| crystal | case | functional | remark | result |
|---|---|---|---|---|
| one HF molecule on free-standing monolayer 1H-WSe2 with two Se vacancies, one in each face and as close as they can be | - | r2SCAN+rVV10 | r2SCAN+rVV10 missed its lab check on the few such cases measured; the molecule can also react with the sheet | adsorption energy (in its physisorption well, negative if bound) -0.330 eV |
| one HF molecule on free-standing graphene with a divacancy whose 4 rim atoms are replaced by O | - | RPBE-D3(0) on r2SCAN+rVV10 geometries | r2SCAN+rVV10 missed its lab check on the few such cases measured | adsorption energy (in its physisorption well, negative if bound) -0.280 eV |
| adsorbed N atom on the Rh(111) surface | 1.8 N/nm², most stable site | r2SCAN+rVV10 on rescaled rev-vdW-DF2 geometries | the same calculation in rev-vdW-DF2 missed its lab check on pure metals; the slab may have a lower magnetic state | adsorption energy (N taken from gaseous NH3 minus 3/2 H2, negative if exothermic) 0.42 eV |
| AlMe2Cl adsorbed on bare Cu(111) | coverage 1.14 per nm², intact | vdW-DF2 | the same calculation in r2SCAN+rVV10 missed its lab check | adsorption energy (against half a free [AlMe2Cl]2 molecule) 0.02 eV |
| clean GaN(000-1)-(2×2) surface with Ga adatoms | reaction GaCl(g) → GaCl* (adsorption of a growth species), slab model with a 1.05 nm² lateral cell | r2SCAN+rVV10 | not checked against measurements; a bond of the slab itself opens; includes a rearrangement of the surface | adsorption energy (negative if bound) -2.47 eV |
| AlMe2Cl adsorbed on amorphous HfO2 with 6.7 OH per nm² | molecular adsorption, coverage 0.84 nm⁻² | HSE06-D3//r2SCAN+rVV10 | not checked against measurements; one small patch, and a learned potential made the glass | adsorption energy (against half a free [AlMe2Cl]2 molecule) -1.58 eV |
| adsorbed AlCl3 on Si(110):H with every surface Si site bearing one H | molecular adsorption, coverage 0.80 nm⁻² | r2SCAN+rVV10 | not checked against measurements | adsorption energy (against half a free Al2Cl6 molecule) 0.06 eV |
| AlCl3 adsorbed on a free monolayer of MoS2, with one top S in 16 missing | coverage 0.72 per nm², intact | HSE06-D3//r2SCAN+rVV10 | not checked against measurements | adsorption energy (against half a free Al2Cl6 molecule) -0.47 eV |
| GaAs (001) (clean, c(4x4) beta reconstruction) | reaction As4(g) → As4* (adsorption of a growth species), slab model with a 1.28 nm² lateral cell | RPBE//r2SCAN+rVV10 | not checked against measurements | adsorption energy (negative if bound) 0.25 eV |
| one Kr atom on free-standing monolayer h-BN with a six-atom hole (one ring) whose 6 rim atoms each carry one H | - | rev-vdW-DF2 on r2SCAN+rVV10 geometries | r2SCAN+rVV10 missed its lab check on the few such cases measured | adsorption energy (in its physisorption well, negative if bound) -0.121 eV |
| AlMe3 adsorbed on bare wurtzite ZnO(10-10) | molecular adsorption, coverage 0.75 nm⁻² | HSE06-D3//r2SCAN+rVV10 | not checked against measurements; at best metastable, as a reacted form is lower in r2SCAN+rVV10 | adsorption energy (against half a free Al2Me6 molecule) -2.04 eV |
| AlCl3 adsorbed on Pt(111), with a quarter layer of O in fcc hollows (2×2) | coverage 0.94 per nm², intact | rev-vdW-DF2 | not checked against measurements | adsorption energy (against half a free Al2Cl6 molecule) -1.14 eV |